Computed values

a free-standing (011) film of 12 cation layers cut from polar orthorhombic (Pca21) HfO2, polar axis c, with 1 × (OH⁻ added on the positive face and H⁺ added on the negative face) per 37 Å² cell by LDA on r2SCAN+rVV10 geometries (remark: not checked against measurements; the bare film is only metastable) -> energy change from the bare film (per pair of charges put on the faces, taking up H2O, negative if favorable) -3.876 eV
slab model of the orthorhombic Pca21 ZrO2 (101) surface (free-standing, 8 cation layers), polar axis c, with 1 × (O replaced by 2 F) on each face per 37 Å² cell, faces named by its polarization as cut by r2SCAN on r2SCAN+rVV10 geometries (remark: not checked against measurements; the film left that phase as it relaxed, and what it became depends on the search; the bare film is only metastable) -> energy change from the bare film (per O replaced by 2 F, taking up HF and giving off H2O, negative if favorable) -3.686 eV
a free-standing (001) film of 6 cation layers cut from polar orthorhombic (Pca21) Hf0.5Zr0.5O2, polar axis c, Hf and Zr in alternate planes, 1×2 cell, with 1 × (OH⁻ added on the positive face and H⁺ added on the negative face) per 53 Å² cell by PBEsol on r2SCAN+rVV10 geometries (remark: not checked against measurements; includes the effect of the field from its faces' net charge; rough, as the bare film leaves this phase) -> energy change from the bare film (per pair of charges put on the faces, taking up H2O, negative if favorable) 0.060 eV